DFT results

Crystal, System, Functional, Remark, Result
reduced-density amorphous InGaZnO4 (ρ = 4.75 g cm⁻³), "mean spectrum of 64 random O atoms, defect-free, 1 eV broadening, energy scale calibrated to ZnO's measured peak", r2SCAN with a full core hole, not checked against measurements; a learned potential made the glass, peak cross-section of the O K-edge absorption (the only peak) 0.91 Mb
amorphous Ga-Zn-O with Ga:Zn = 2:1, "O atom (neighbours Ga at 1.82 Å (which has 4 O), Ga at 1.97 Å (5 O), Ga at 2.11 Å (5 O), Ga at 2.24 Å (5 O)), defect-free, quenched sample 5, 1 eV broadening, energy scale calibrated to ZnO's measured peak", LAK with a full core hole on r2SCAN geometries, not checked against measurements; a learned potential made the glass, peak cross-section of the O K-edge absorption (1st of 3 peaks) 0.91 Mb; peak cross-section of the O K-edge absorption (2nd of 3 peaks) 1.01 Mb; peak cross-section of the O K-edge absorption (3rd of 3 peaks) 0.31 Mb